{"compound": "hydroxyl-covered monoclinic HfO₂(1̄11) with OH densities of 2.3 nm⁻² (terminal) and 2.3 nm⁻² (bridging)", "system": "surface Hf atom (bonded to 6 O, and to O of the adsorbate; 1.6 Å below the adsorbate-free surface's top heavy atom) beside the adsorbed product of the step O-H* + O-AlMe(OiPr)* → (O)2Al(OiPr)* + CH4 (earlier: AlMe2(OiPr) monomer binds at O-H and loses Me as CH4), θ = 0.76 nm⁻²", "method": "HSE06 ΔSCF on r²SCAN+rVV10 geometries", "remark": "its lab check passed, but had no case like this; its calibration, in a metal, may not carry over; the product may have lower forms; less sure for a transition metal in a compound", "EB(Hf 4f7/2) (adsorbate-free surface E_vac = 0, calibrated to one experimental line) [eV]": 21.59}
{"compound": "GeSe₂ (amorphous)", "system": "reaction Ge-Se + HBr → Ge-Br + H-Se of one molecule with one Ge-Se bond, at one 2.51 Å bond picked as typical, with the attacked Ge bonded to 3 Se and 1 Ge, and the leaving Se to 3 Ge at angles of 105° and 111° to the bond", "method": "r²SCAN on r²SCAN+rVV10 geometries", "remark": "barely checked against measurements; a learned potential made the glass; probably about 0.2 eV too low, to judge by coupled cluster on molecules; the highest of 2 saddles; a higher saddle may lie on the way", "saddle-point energy (isolated molecule + pristine glass taken as zero) [eV]": 1.16, "Ea (from the molecule's lowest state next to the bond) [eV]": 1.38}
{"compound": "solid Pb(C9H10NS2)2 (C9H10NS2 has SMILES CN(Cc1ccccc1)C(=S)[S-])", "system": "molecular crystal, sp. gr. P2/c, Z(primitive) = 2", "method": "r²SCAN-D4//rev-vdW-DF2", "remark": "the same calculation in rev-vdW-DF2 missed its lab check on differences between like compounds", "ΔH_subl at T = 298 K [kJ mol⁻¹]": 191.7}
{"compound": "hydroxylated bixbyite In2O3(111), with 3.4 bridging OH per nm²", "system": "C atom (in C8H25HfN4; bonded to 3 H and N; one of 8 alike) of reacted Hf(NMe2)4 (turned into C8H25HfN4 (with H from the slab, on In and O)), coverage 0.56 per nm²", "method": "r²SCAN on r²SCAN+rVV10 geometries", "remark": "other products may be lower", "initial-state Bader charge of C (no core hole) [e]": 0.40, "Bader charge of C with the core hole (hole charge included) [e]": -0.74, "Bader electrons gained by the adsorbate upon core-hole creation (overestimates the charge transfer)": 0.14, "highest minus lowest initial-state C 1s core-level shift (CLS) among like atoms [eV]": 0.51}
{"compound": "unmodified tantalum (110)", "system": "ordered monolayer of the thiol C12H23F3S (R-SH → RS* + ½ H2, R = 12,12,12-trifluorododecyl), molecules packed at 3.26 per nm², 1 to a cell", "method": "BEEF-vdW on rev-vdW-DF2 geometries", "remark": "this kind of calculation missed its lab check; such changes were mostly too negative", "ΔΦ [eV]": -1.24}
{"compound": "thermal ABC-type ALD of NiAl (A = Ni(PF₃)₄, B = Al(CH₃)₃, C = H₂) on Al/Ni-terminated NiAl(110)", "system": "doses: 10 Pa for 2 s then 100 Pa for 10 s then 100 Pa for 10 s, with 5 s purges", "method": "a mean-field microkinetic model on r²SCAN+rVV10//rev-vdW-DF2 (worse than guessing on published processes)", "remark": "this model missed its lab check; no growth of NiAl, with solid C favoured; that may be false, as this functional puts deposition too far uphill", "net GPC (Al, 300 °C) [atoms/nm²]": 0.82, "net GPC (Ni, 300 °C) [atoms/nm²]": 0.00}
{"compound": "hydroxylated rutile SnO2(110), with 4.7 terminal OH and 4.7 bridging OH per nm²", "system": "ordered monolayer of the silanetriol C12H28O3Si (O-H* + R-Si(OH)3 → O-Si(OH)2R* + H2O, R = dodecyl), molecules packed at 4.66 per nm², 2 to a cell", "method": "rev-vdW-DF2", "remark": "this kind of calculation missed its lab check; sensitive to the slab's thickness; the silanes aren't cross-linked; includes a rearrangement of the surface", "height of the monolayer's topmost atom above that of the uncoated surface, excluding hydrogen atoms [Å]": 15.0}
{"compound": "amorphous silicon oxycarbide with 9% C and no H (modelled as Si42C10O64)", "system": "reaction Si-O + HBr → Si-Br + H-O of one molecule with one Si-O bond, at one 1.66 Å bond picked as typical, with the attacked Si bonded to 3 O and 1 C, and the leaving O to 2 Si at an angle of 129° to the bond", "method": "PBE0-D3(BJ) on r²SCAN+rVV10 geometries", "remark": "the same calculation in r2SCAN+rVV10 missed its lab check on reaction energies; the glass is a bond-switching model; the attacked bond doesn't fully break", "net reaction energy E_rxn (reference: molecule in vacuum and empty glass matrix, negative values favorable) [eV]": 1.45}
{"compound": "interstitial Cl in amorphous In-Ga-Zn-O with an In:Ga:Zn atomic ratio of 10:1:1", "system": "at a site where it relaxes in charge state -1 to a chloride ion with Cl–In bond lengths of 2.64, 2.72 and 2.94 Å, Fermi level at the CBM, relative to ½Cl₂", "method": "HISS", "remark": "a learned potential made the glass; not checked against measurements; one site in one model; includes a lasting rearrangement of the glass", "E_f (q = -1) [eV]": -1.35}
{"compound": "bare β-Ga₂O₃(010)", "system": "ordered monolayer of the carboxylic acid C13H26O2 (R-COOH → RCOO* + H*, R = dodecyl, H* on a surface anion), molecules packed at 1.46 per nm², 1 to a cell", "method": "rev-vdW-DF2", "remark": "not checked against measurements; the uncoated surface has a lower, rebuilt form", "reaction energy per molecule relative to the uncoated surface and gas-phase molecules (negative = favorable) [eV]": -4.02, "SAM formation energy per area vs the unfunctionalized surface and gas-phase precursor (favorable when negative) [eV/nm²]": -5.9}
{"compound": "the third transition state in the aqueous cleavage of the Si-Ge bond of Si(GeH3)(OH)2-GeH3 (a cluster model of SiGe) by HF2⁻", "system": "2 further explicit waters, etchant at 1 mol/L, associative path; at this point: 3 H transfers", "method": "ωB97M-V/SMD//B3LYP-D4", "intrinsic atomic orbital (IAO) charge on the Si center [e]": 1.59, "IAO charge on the leaving Ge [e]": -0.11}
{"compound": "Al₈Mo₃", "space_group": "C2/m, monoclinic", "system": "antisite–interstitial pair (Mo_Al + Al_i), most stable configuration found, cell angle β = 101°", "method": "PBEsol + dilute-defect thermodynamics with r²SCAN vibrations", "remark": "not checked against measurements", "log10 of the equilibrium defect concentration per lattice site at 400 °C in the stoichiometric crystal": -36.2, "log10 of the equilibrium defect site fraction (per lattice site) at 400 °C, 0.2 at.% Al excess": -43.3, "log10 of the equilibrium defect site fraction (per lattice site) at 400 °C, 0.2 at.% Mo excess": -29.5}
{"compound": "wurtzite zinc monoxide", "space_group": "P6₃mc, hexagonal", "system": "substitutional manganese on the zinc site, orientation-averaged, defect charge +1, spin moment 4 μB, neglecting scattering by free electrons and holes", "method": "r²SCAN + T-matrix and Boltzmann transport", "remark": "this method missed its lab check on dopants that give free carriers; the defect's scattering is probably a little low; leaves out scattering by the defect's spin or reorientation", "defect concentration at which κ_latt(300 K) is 10% below its defect-free value [cm^-3]": 2.9e+19, "defect concentration at which κ_latt(300 K) is 50% below its defect-free value [cm^-3]": 4.2e+20}
{"compound": "gaseous Hf(OMe)4(SMe2)", "system": "name: (dimethyl sulfide)tetramethoxohafnium", "method": "binary-encounter-Bethe (BEB) theory on Hartree-Fock orbitals with an ωB97M-V threshold", "remark": "not checked against measurements", "k_ion (Maxwellian electrons, kBT = 2 eV) [m³/s]": 5.7e-16, "k_ion (Maxwellian electrons, kBT = 3 eV) [m³/s]": 4.8e-15, "k_ion (Maxwellian electrons, kBT = 5 eV) [m³/s]": 3.4e-14, "k_ion (Maxwellian electrons, kBT = 10 eV) [m³/s]": 1.9e-13}
{"compound": "amorphous ternary oxide containing indium and zinc in a mole ratio of 5 to 1", "system": "O atom (bonded to 3 In and 1 Zn at 2.12 to 2.35 Å), no defects, quench #3", "method": "DFT-r2SCAN", "remark": "such values missed their lab check; a learned potential made the glass", "C_Q(¹⁷O) [MHz]": 2.91, "quadrupole asymmetry parameter η": 0.55}
{"compound": "5-atom aluminum nucleus on the clean InP(110) surface", "system": "most favorable adsorption geometry found, cluster unreacted with the surface", "method": "r²SCAN+rVV10", "remark": "this method missed its lab check; may include a change of the surface itself; the intact adatom is only metastable; rests on an intact structure that is metastable against reacting with the surface; the flat form isn't level", "island binding energy per atom with respect to well-separated adatoms (> 0 if bound) [eV]": 0.51, "energy cost of splitting off one atom as an isolated adatom [eV]": 0.65}
{"compound": "wurtzite gallium mononitride", "space_group": "P6₃mc, hexagonal", "system": "substitutional manganese on the gallium site paired with a nitrogen vacancy defect, total magnetization (μB): 4 for q = +1, 5 for q = 0, metastable minimum for q = +1", "method": "DFT-r2SCAN", "remark": "such barriers missed their lab check, and real ones can be far lower", "classical electron-capture energy barrier from the crossing of the configuration-coordinate curves, initial charge +1 [eV]": 0.37, "Marcus electron-capture barrier, q = +1 [eV]": 0.49, "Eb (Marcus), hole capture, q = 0 [eV]": 0.00}
{"compound": "reaction Pt(CH3)3(Cp)* → Pt(CH3)2(Cp)* + CH3* on Si-terminated PtSi(011) (axes b < a < c) precovered with 5.7 Cl per nm²", "system": "periodic surface cell of 1.58 square nanometres", "method": "optB88-vdW//rev-vdW-DF2", "remark": "the same calculation in rev-vdW-DF2 missed its lab check on clean surfaces' barriers; the surface itself rearranges; it binds differently on the clean surface", "ΔΔE_TS (covered − clean, each vs. gas phase) [eV]": 0.96}
{"compound": "reaction Ru(EtCp)2* → Ru(cyclo[C(CH2CH3)CCHCHCH])(EtCp)* + H* on Ru(10-15) precovered with 5.9 NH per nm²", "system": "periodic surface cell of 1.69 square nanometres", "method": "r²SCAN+rVV10//rev-vdW-DF2", "remark": "the same calculation in rev-vdW-DF2 missed its lab check on clean surfaces' barriers; the layer rearranges into a higher form than its reference, and a lower one may exist; the search may have missed a lower arrangement of the layer; the barrier may be too low, as DFT didn't follow the whole path", "apparent activation energy relative to the gas-phase reactant [eV]": -1.40, "ΔΔE_TS (covered − clean, each vs. gas phase) [eV]": 1.62}
{"compound": "Lu₂Ni₂Al", "space_group": "Immm, orthorhombic", "method": "DFT-r2SCAN", "remark": "not checked against measurements", "G/A (ballistic) across (001) [×10¹⁵ S/m²]": 0.524, "G/A (ballistic) across (100) [×10¹⁵ S/m²]": 0.676, "G/A (ballistic) across (010) [×10¹⁵ S/m²]": 0.356, "G/A (ballistic) across (110) [×10¹⁵ S/m²]": 0.597, "G/A (ballistic) across (101) [×10¹⁵ S/m²]": 0.687, "G/A (ballistic) across (011) [×10¹⁵ S/m²]": 0.417}
{"compound": "Ta-terminated (0001) face of θ-TaN", "system": "ordered monolayer of the thiol C18H38S (R-SH → RS* + ½ H2, R = octadecyl), molecules packed at 4.48 per nm², 1 to a cell", "method": "rev-vdW-DF2", "remark": "not checked against measurements; the uncoated surface has a lower, rebuilt form", "reaction energy per molecule relative to the uncoated surface and gas-phase molecules (negative = favorable) [eV]": -4.45, "SAM formation energy per area vs the unfunctionalized surface and gas-phase precursor (favorable when negative) [eV/nm²]": -19.9}
{"compound": "Hf₀.₅Zr₀.₅O₂:(Ba,Nb) in the polar Pca2₁ phase, on 6.25% and 12.5% of cation sites respectively", "system": "unstressed, one Hf₁₃Zr₁₃Nb₄Ba₂O₆₄ SQS, uniform polarization inversion, polar → tetragonal → reversed polar", "method": "DFT-PBEsol", "remark": "not checked against measurements", "ferroelectric switching barrier [meV per formula unit]": 35.1, "energy of the polarization-reversed state with respect to the starting state, for a fixed dopant arrangement [meV per formula unit]": -20.2, "½ΔP on switching, c-axis component [μC cm⁻²]": 53.3}
{"compound": "clean AlN(0001) surface with aluminum adatoms in a (2×2) arrangement", "system": "neutral Sc atom on Al's site, 1.00 nm² simulation cell", "method": "rev-vdW-DF2//r²SCAN+rVV10", "remark": "r2SCAN+rVV10 missed its lab check", "E_seg from atomic layer 5 to a surface-layer site carrying an adatom (negative if favourable) [eV]": -0.43, "segregation energy from the fifth atomic layer to a threefold site in the top atomic layer (negative if favorable) [eV]": -1.57, "E_seg (atomic layer 5 → 3, negative if favorable) [eV]": -0.06}
{"compound": "unfunctionalized AlN(101̄0)", "system": "ordered monolayer of the phosphonic acid C11H25O3P (R-PO(OH)2 → RPO3H* + H*, R = undecyl, H* on a surface anion)", "method": "optB88-vdW on rev-vdW-DF2 geometries", "remark": "not checked against measurements; a small difference, which magnifies errors; at one density or more, protons moved, so the layer isn't quite the equation's product; at one density or more, the molecules pull a cation off the surface, and may etch it", "energy change per molecule added on taking the packing density from 3.24 to 4.32 per nm² (negative if energy is released) [eV]": -4.5}